amorphous In-Ga-O with In:Ga = 3:1, In atom (bonded to 5 O and 1 H; to 5 O without the defect; 2.32 Å from the defect) at an O vacancy holding one H (charge -1; as H on metal; the missing O was bonded to 4 In; nearest metals In at 1.7 Å, In at 2.3 Å, In at 2.4 Å, In at 2.7 Å and In at 3.2 Å)
functional: r²SCAN
remark: such values missed their lab check, which had only other elements; a learned potential made the glass; it may ionize in a larger cell; metals trap two of the electrons, and in HSE06 such forms are almost never as stable as charge +1; the sign means little, as η is near 1
quadrupole coupling constant C_Q of ¹¹⁵In: -164 MHz
asymmetry parameter of the nuclear quadrupole interaction: 0.99

amorphous In-Ga-Zn oxide (In:Ga:Zn = 2:1:1), O atom (bonded to 1 In, 1 Ga and 2 Zn; 2.74 Å from the defect) at an O vacancy with one H 2.2 Å away (charge -1; as H on metal; the missing O was bonded to 1 In and 2 Ga; the metals nearest to the vacant site are Ga at 1.0 Å, Ga at 1.8 Å, In at 2.7 Å, In at 3.0 Å and Zn at 3.4 Å)
functional: LAK on r2SCAN geometries
remark: such values missed their lab check; a learned potential made the glass; metals trap two of the electrons, and in HSE06 such forms are almost never as stable as charge +1
C_Q (e²qQ/h) of ¹⁷O: 2.93 MHz

MoN (space group Pnma), Ga on Mo's site, rich limits set by the pure elements or spontaneous vacancies, ignoring other compounds
functional: PBEsol on r2SCAN geometries
remark: not checked against measurements; the perfect host can distort, which makes this less sure
dissolution energy of Ga from bulk Ga (Mo-rich): 2.04 eV
dissolution energy of Ga from bulk Ga (N-rich): 0.97 eV

cristobalite-like GeSe2 (space group I-42d), Ni on Ge's site
functional: HSE
remark: this method missed its lab check on levels
FWHM at 300 K of the luminescence from electron capture by a centre of charge -1: 0.32 eV

the aqueous cleavage of the Si-H bond of Si(OSiH3)(SiH3)2-H (a cluster model of silicon's native oxide) by OH⁻ with N(CH3)4⁺, 3 further explicit waters, etchant at 1 mol/L, its parts already together, associative path
functional: ωB97M-V/C-PCM//B3LYP-D4
remark: this method missed its lab check; no saddle was found, so a constrained structure stands in for it
Gibbs free energy of TS2 (Si–H bond cleavage) relative to the separated reactants at 25 °C: 23.3 kJ mol⁻¹

(Zn, Sn)-codoped w-AlN with Zn on 12.5% and Sn on 12.5% of cation sites, fully relaxed, one Al$_{36}$Zn$_{6}$Sn$_{6}$N$_{48}$ SQS, uniform switching through the layered hexagonal (P6_3/mmc) structure
functional: GGA-PBEsol
remark: not checked against measurements
barrier height for polarization switching: 244.5 meV per formula unit
E$_{reversed}$ − E$_{initial}$ (dopants fixed in place): -6.3 meV per formula unit
half of the polarisation reversal 2P_s along the c-axis: 129.8 μC cm⁻²

gaseous C6F6, name: hexafluorobenzene
functional: binary-encounter-Bethe (BEB) theory on G0W0 levels//ωB97X-D3(BJ)
remark: not checked against measurements
total ionisation cross section σ$_{ion}$ for 12 eV electrons: 0.339 Å²
total ionisation cross section σ$_{ion}$ for 15 eV electrons: 0.979 Å²
total ionisation cross section σ$_{ion}$ for 20 eV electrons: 2.94 Å²
total ionisation cross section σ$_{ion}$ for 30 eV electrons: 7.77 Å²
total ionisation cross section σ$_{ion}$ for 50 eV electrons: 13.2 Å²
total ionisation cross section σ$_{ion}$ for 70 eV electrons: 15.4 Å²

amorphous phase of In-Ga-Zn-O with 2:1:3 cation stoichiometry, metal with a share of the trapped electrons at interstitial H (charge -1; with two electrons trapped on metals)
functional: r²SCAN
remark: such values missed their lab check, which had only other elements; a learned potential made the glass; some sites may ionize in a larger cell; some sites aren't minima in HSE06; most sites include a lasting rearrangement of the glass; most sites are probably less stable than at charge +1
mean magnitude of the ¹¹⁵In quadrupolar coupling constant C_Q over 29 sites where that atom is In: 311 MHz
lower end of the range of ¹¹⁵In C_Q magnitudes at 29 indium sites: 150 MHz
upper end of the range of ¹¹⁵In C_Q magnitudes at 29 indium sites: 543 MHz
1σ spread in the magnitude of C_Q(¹¹⁵In) across 29 In sites: 103 MHz
¹¹⁵In C_Q magnitude (mean of the 6 sites with 3 O neighbors): 287 MHz
¹¹⁵In C_Q magnitude (mean of the 15 sites with 4 O neighbors): 306 MHz

otherwise clean Si(001)-2×1 with one Ge atom occupying the closest equivalent top site that is not bonded to the site, reaction SiH2Cl* → SiH2* + Cl* (decomposition of an adsorbed fragment; the group's Cl moves to a surface Si atom that is three or more bonds from its site, and its Si atom bonds to a surface Si atom that is two bonds from its site) at the two atoms of one dimer (Si-SiH2Cl and Si-Cl), surface supercell of 2.36 nm²
functional: transition-state theory on r2SCAN+rVV10
remark: this method missed its lab check on barriers; a state with two lone dangling bonds may have a lower, spin-polarized form; the reference surface relaxed to a lower form
log10 of the rate constant in s⁻¹ at 400 °C: 7.8
log10 of the rate constant in s⁻¹ at 600 °C: 8.8
log10 of the rate constant in s⁻¹ at 800 °C: 9.4
log10 of the rate constant in s⁻¹ at 1000 °C: 9.8

zinc-blende ZnSe (space group F-43m), interstitial Pd, with the pure elements as reservoirs
functional: rev-vdW-DF2 with HSE06 band edges
remark: a lower state may be missing; not checked against measurements
formation energy with the Fermi level at midgap: 1.62 eV
equilibrium charge state for a mid-gap Fermi level: 0.00 e

the reaction Co(Me-amd)2* → Co(Me-amd)* + Me-amd* on Si-terminated CoSi2(111) precovered with 5.4 CH3 per nm², 1.49 nm² cell, Me-amd: N,N'-dimethylacetamidinate
functional: RPBE//rev-vdW-DF2
remark: the barrier may be far too high, as the path may not begin at the reactant's lowest pose; the surface itself rearranges; the barrier may be far too high, as the top wasn't joined to the reactant; no saddle, as the path falls straight to the products
apparent barrier along the proposed path, referenced to the gas-phase reactant: 0.97 eV

monoclinic HfO$_{2}$ (space group P2$_{1}$/c, No. 14), Rh atom occupying a Hf lattice site (Rh$_{Hf}$), charge -2, spin 1/2, about C1 symmetry, nucleus: O with 3 Hf at 2.07 to 2.12 Å, 2.81 Å from the atom with the most spin
functional: DD-PBE0 on HSE06 geometries
isotropic hyperfine parameter a for ¹⁷O: -3.51 MHz
anisotropic ¹⁷O hyperfine coupling constant b (A∥ = a + 2b): -1.10 MHz
eQV_zz/h at the ¹⁷O nucleus: 2.28 MHz
atomic spin population (Voronoi partitioning): 0.006 electrons

β-Si$_{3}$N$_{4}$(0001) surface terminated with 6.0 F and 6.0 NH per nm², ligand transfer F* + Si(CH3)3(NMe2) → NMe2* + SiF(CH3)3, which hands NMe2 to a top Si atom (originally bonded to 3 N and 1 F), cell area 1.50 nm²
functional: ωB97M-V//r2SCAN+rVV10
remark: not checked against measurements
adsorption energy before reaction (negative if bound): -0.57 eV
energy of the separated products relative to the separated reactants: -0.19 eV
energy of the adsorbed product state with respect to the separated reactants: -0.75 eV
energy change on desorption of the gaseous product: 0.56 eV

attack by two HF(aq) on the SiN_x model cluster Si(NHSiH$_{3}$)(OH)$_{2}$-NHSiH$_{3}$ with rupture of the Si–N bond, 3 more waters included explicitly, 1 mol dm⁻³ etchant with its components already associated, proceeds associatively
functional: LC-ωPBE-D3(BJ)/SMD//B3LYP-D4
remark: this method missed its lab check
Gibbs free energy of association of the separated reactants into the reactant complex at 25 °C: 15.8 kJ mol⁻¹
Gibbs energy of activation Δ‡G for TS1 measured from the isolated reactants (formation of the Si-F bond, 25 °C): 46.7 kJ mol⁻¹
G(first intermediate, adduct) − G(separated reactants) at 25 °C: -1.9 kJ mol⁻¹
ΔG(IM2) relative to isolated reactants (adduct, T = 25 °C): -3.2 kJ mol⁻¹
Gibbs free energy of TS2 (Si–N bond cleavage) relative to the separated reactants at 25 °C: 6.6 kJ mol⁻¹
G(product complex) − G(separated reactants) at 25 °C: -38.6 kJ mol⁻¹

thermal ALD of Ir on Ir(211) using sequential pulses of CpIr(cod), O$_{3}$ and H$_{2}$, doses: 10 Pa for 2 s then 100 Pa for 10 s then 100 Pa for 10 s, with 5 s purges, cod: 1,5-cyclooctadiene
functional: a mean-field microkinetic model on rev-vdW-DF2 (worse than guessing on published processes)
remark: this model missed its lab check; every site acts as a step edge in the model; the precursor already loosens a ligand as it lands; the model has no sink for the precursor's carbon, so any that stays limits growth; by-products leave only because the model's crowding weakens their binding; self-limited growth, with solid C favoured; not yet steady
net Ir gain per ALD cycle at a substrate temperature of 100 °C: 0.17 atoms/nm²

bond scission in SiFI3* yielding SiFI2* + I* on Si-terminated HfSi(210) (axes chosen so that b < c < a)
functional: rev-vdW-DF2
remark: this method missed its lab check; an adsorbate has partly split; it probably has a faster way to split; no saddle, as the path falls straight to the products
forward barrier on the proposed reaction coordinate, measured from the adsorbed reactant: 0.04 eV